Simulation summary

compound	case	method	remark	result
bare (0001)-oriented β-Si3N4 surface	W atom (in F3W; bonded to 3 F, and to 3 N of the surface) of the adsorbed product of the step WF5* → WF4* + F* (earlier: WF6 dissociates at its bond to F), areal coverage of 0.67 per square nanometer	r²SCAN ΔSCF on r²SCAN+rVV10 geometries	not checked against measurements; the surface is metastable, as it has a lower form; the product may have lower forms; less sure for a transition metal in a compound	W 4f7/2 binding-energy shift excluding final-state relaxation, relative to W coordinated to 6 F in gaseous WF6 -2.06 eV
adsorbate-free Co(0001)	W atom (bonded to 5 Cl, and to 4 Co of the surface) of intact adsorbed WCl5, areal coverage of 1.19 per square nanometer	r²SCAN ΔSCF on r²SCAN+rVV10 geometries	not checked against measurements; about the mean of a spin-split line; less sure for a transition metal in a compound	tungsten 4f7/2 chemical shift (initial-state part, relative to tungsten bonded to 6 F in WF6 vapour, after adding the work function of the surface without adsorbates) -4.07 eV